Simulation summary

At the r2SCAN+rVV10//rev-vdW-DF2 level, the elementary step CH$_{2}$C(C)CH$_{2}$* + * → CH$_{2}$CC* + CH$_{2}$* on Al-terminated NiAl(100) (remark: the same calculation in rev-vdW-DF2 missed its lab check) shows a forward barrier E$_{a}$,fwd, referenced to the adsorbed reactant of 1.98 eV. At the optB88-vdW//rev-vdW-DF2 level, the dissociation of adsorbed (CH$_{3}$)$_{3}$CNH$_{2}$ into adsorbed CH$_{3}$C(CH$_{2}$)(CH$_{3}$)NH$_{2}$ and H on CO-precovered Ru(0001) (7.9 CO per nm²) (1.02 nm² cell) (remark: the same calculation in rev-vdW-DF2 missed its lab check on clean surfaces' barriers) shows a forward barrier E$_{a}$,fwd, referenced to the adsorbed reactant of 0.78 eV and a transition-state energy relative to that on the clean surface, both referenced to the gas phase of -0.30 eV. At the rev-vdW-DF2 level, the reaction HCOOH* → HCOO* + H* on Mo(110) precovered with 4.5 N(CH3)2 per nm² (1.12 nm² cell) (remark: this method missed its lab check on clean surfaces' barriers; the layer rearranges into a higher form than its reference, and a lower one may exist; the barrier may be too high, as the path starts above the reactants' lowest state) shows a forward barrier E$_{a}$,fwd, referenced to the adsorbed reactant of 0.42 eV. According to r2SCAN+rVV10//rev-vdW-DF2, SiCl$_{2}$I* dissociation to SiCl$_{2}$* + I* over Si-terminated HfSi(210) (lattice constants b < c < a) (remark: the same calculation in rev-vdW-DF2 missed its lab check) has a forward barrier E$_{a}$,fwd, referenced to the adsorbed reactant of 0.08 eV. According to rev-vdW-DF2, the reaction Cu(P(CH3)3)(Cp)* → Cu(Cp)* + P(CH3)3* on Al/Cu-terminated η2-CuAl(001) (axes b < c < a) (remark: this method missed its lab check) has a forward barrier E$_{a}$,fwd, referenced to the adsorbed reactant of 0.11 eV and an energy of the activated complex relative to the reactant in the gas phase of -1.81 eV. According to rev-vdW-DF2, the reaction SiH2Cl2* → SiH2Cl* + Cl* on Co/Si-terminated CoSi(100) precovered with 2.6 acac per nm² (1.56 nm² cell, acac: acetylacetonate) (remark: this method missed its lab check on clean surfaces' barriers; it may split as it lands; the barrier may be too low, as DFT didn't follow the whole path) has a forward barrier E$_{a}$,fwd, referenced to the adsorbed reactant of 0.95 eV. According to r2SCAN+rVV10//rev-vdW-DF2, the reaction CH* → C* + H* on Al/Cu-terminated θ-CuAl2(101) (remark: the same calculation in rev-vdW-DF2 missed its lab check) has a forward barrier E$_{a}$,fwd, referenced to the adsorbed reactant of 1.44 eV. At the rev-vdW-DF2 level, the dissociation of adsorbed (CH3)2NNH2 into adsorbed CH3N(CH2)NH2 and H on Cl-precovered Ir(111) (7.8 Cl atoms per nm²) (A = 1.03 nm²) (remark: this method missed its lab check on clean surfaces' barriers; the search may have missed a lower arrangement of the layer) shows a forward barrier E$_{a}$,fwd, referenced to the adsorbed reactant of 0.84 eV and a transition-state energy relative to that on the clean surface, both referenced to the gas phase of 0.59 eV. According to RPBE//rev-vdW-DF2, the elementary step CH3CNC(CH2)CH2* → CH2C(CH2)NCCH2* + H* at the Co/Si-terminated (110) surface of CoSi2 (remark: the surface itself rearranges) has a forward barrier E$_{a}$,fwd, referenced to the adsorbed reactant of 0.80 eV. At the RPBE//rev-vdW-DF2 level, the dissociation of adsorbed H$_{2}$O$_{2}$ into adsorbed OOH and H on CH$_{2}$CHCH$_{2}$-precovered Rh(111) (3.0 CH$_{2}$CHCH$_{2}$ per nm²) (1.01 nm² cell) (remark: a reactant or product has no intact minimum; the reactant is unbound in this method, so this means little) shows a forward barrier E$_{a}$,fwd, referenced to the adsorbed reactant of 0.61 eV. According to RPBE//rev-vdW-DF2, CCHCHCC* → CCHCHC* + C* on Al/Ru-terminated RuAl(110) has a forward barrier E$_{a}$,fwd, referenced to the adsorbed reactant of 1.28 eV. At the rev-vdW-DF2 level, the elementary step CH$_{2}$C(CH)CH$_{2}$* + * → CH$_{2}$CCH* + CH$_{2}$* on Al-terminated Ni$_{2}$Al$_{3}$(10$\bar{1}$1) (remark: this method missed its lab check) shows a forward barrier E$_{a}$,fwd, referenced to the adsorbed reactant of 1.67 eV. At the rev-vdW-DF2 level, the reaction CH3F* → CH3* + F* on Hf/N-terminated HfN(100) (remark: this method missed its lab check; a structure isn't fully relaxed) shows a forward barrier E$_{a}$,fwd, referenced to the adsorbed reactant of 0.33 eV and an energy of the activated complex relative to the reactant in the gas phase of -0.14 eV. According to r2SCAN+rVV10//rev-vdW-DF2, the reaction Ti(CH3CH(CH2)O)(CH3CH(CH3)O)3* → Ti(CH3CH(CH3)O)3* + CH3CH(CH2)O* on Si/Ti-terminated C54-TiSi2(131) (axes a < b < c) (remark: the same calculation in rev-vdW-DF2 missed its lab check; the saddle has no imaginary mode on a rigid slab) has a forward barrier E$_{a}$,fwd, referenced to the adsorbed reactant of 0.18 eV. At the RPBE//rev-vdW-DF2 level, the splitting of surface-bound Mo(NH$_{3}$)(PF$_{3}$)$_{5}$ into surface-bound Mo(NH$_{2}$)(PF$_{3}$)$_{5}$ and one hydrogen adatom on the (001) face of beta-Mo$_{2}$N terminated by molybdenum and nitrogen shows a forward barrier E$_{a}$,fwd, referenced to the adsorbed reactant of 0.98 eV. According to optB88-vdW//rev-vdW-DF2, the dissociation of MoO$_{2}$* into MoO* and O* on the Si-terminated (112) surface of tetragonal MoSi$_{2}$ precovered with 16.9 Si/nm² (1.24 nm² cell) (remark: the same calculation in rev-vdW-DF2 missed its lab check on clean surfaces' barriers; the surface itself rearranges; the layer rearranges into a lower form than its reference; the layer has a lower arrangement that the search missed; the barrier may be far too high, as the path may not begin at the reactant's lowest pose; the saddle has no imaginary mode on a rigid slab; counts from the reactant's rearranged layer) has a forward barrier E$_{a}$,fwd, referenced to the adsorbed reactant of 0.33 eV and an E$_{a}$,rev (from separately adsorbed products) of 0.30 eV.